FeCoRh2As4 in Cc by r2SCAN -> density 8.925 g/cm³, mean distance to the nearest neighbour 2.378 Å, lattice constant a 7.134 Å, lattice constant b 10.80 Å, lattice constant c 6.973 Å, β of the conventional cell 120.7 °
Sn5Ge7 in P2, neutral Ge vacancy (site 4 of 4), 24-atom cell by MS0 -> density of states within about 0.4 eV of the Fermi level 0.252 states/eV per atom
LaSn in Cmcm, (001) surface, 8.8 Å film by r2SCAN -> work function 2.99 eV
BaIr4Ge6 (001) surface in I-42m, 9.0 Å thick film by r2SCAN -> surface energy 1.01 J/m2
V5Mo in P-3m1, vanadium-site Hf (site 1 of 3), site fraction 1/30 by r2SCAN -> lattice constant a 4.276 Å, lattice constant c 5.252 Å, mean distance from the doped site to its 8 nearest neighbours 2.727 Å, change in volume per atom 1.772 %
YAlO3 in Pnma by HSE06 -> calculated band gap 7.46 eV
TiPt4Se5Te5 in P3m1, neutral Te vacancy (site 3 of 5), 45 atoms per supercell by vdW-DF-C09 (remark: doubtful) -> net spin moment of the cell 0.029 μB
CrPt2Al in P4/mmm by PBEsol -> density of states within about 0.4 eV of the Fermi level 0.593 states/eV per atom, spin polarisation near the Fermi level 41.12 %, largest spin moment on one atom 3.112 μB
Ta2NbMo3 (110) surface in P4/mmm, 6.8 Å thick film by PET-OMat-S (machine-learned potential) -> surface energy 2.61 J/m2
HfNiGe2 in Pmn2_1 by PET-OMAD-S (machine-learned potential) -> volume 15.6 Å³/atom
Mg4Y5Zn in P4/mmm by PBEsol -> density of states within about 0.4 eV of the Fermi level 1.018 states/eV per atom, shear modulus (Hill average) 24.05 GPa, Young's modulus (Hill average) 61.60 GPa, elastic constant C11 65.11 GPa, elastic constant C12 39.09 GPa, elastic constant C13 40.55 GPa
MgLa2Pd2 in P4/mbm, neutral O interstitial defect, 30-atom supercell, referenced to the pure elements by SCAN+rVV10 (remark: doubtful: it includes the strain energy of another functional's geometry) -> defect formation energy -5.41 eV
HfS3 in P2_1/m, Hf-site Te, Te doping level: 12.5% by HSE06+D3 (remark: doubtful: the cells may differ in a second way, such as a distortion that only some of them made, so their differences needn't come from the stated change) -> calculated widest gap near the Fermi level 1.954 eV, calculated gap between filled and empty levels 1.954 eV; vs experiment: undoped HfS3 (ZrSe3 type, P21/m): optical gap 1.95 eV (diffuse reflectance spectroscopy)
TiMn2S6 in C2/m by r2SCAN+rVV10 -> net moment 0.67 μB/atom
Ga4AlSb5 in I-4m2 by PBEsol -> shear modulus (Hill average) 30.91 GPa, Young's modulus (Hill average) 77.42 GPa, elastic constant C11 98.73 GPa, elastic constant C12 19.85 GPa, elastic constant C13 37.75 GPa
Mo4S3Te5 in Cm by rev-vdW-DF2 -> energy of formation -0.47 eV/atom
RuWO5 in Amm2, O-site Se (next to 2 Ru and 1 W), site fraction 1/20 by HSEsol (remark: doubtful: the cells may differ in a second way, such as a distortion that only some of them made, so their differences needn't come from the stated change) -> density of states within about 0.4 eV of the Fermi level 0.083 states/eV per atom
NbMo2Pt in Ama2, (110) surface, 6.1 Å film by HSE06 -> calculated band gap 0.00 eV
K2BF6 (010) surface in Cm, 5.2 Å thick film by PBEsol -> work function 6.81 eV
Ta4FeCo in I422 by SevenNet-0 (machine-learned potential) -> energy of formation -0.27 eV/atom
AgAuSn in F-43m by LDA+SOC -> density of states within about 0.4 eV of the Fermi level 0.386 states/eV per atom
NbW4Mo in C2/m, (100) surface, 3.9 Å film by SG4 -> work function 4.26 eV
MgRh2In in Fm-3m, (110) surface, 8.9 Å film by PBEsol -> surface energy 1.73 J/m2
infinite-layer SrCuO2, Sr-site Ir, site fraction 1/8 by PET-OMat-S (machine-learned potential) -> substitution energy 7.07 eV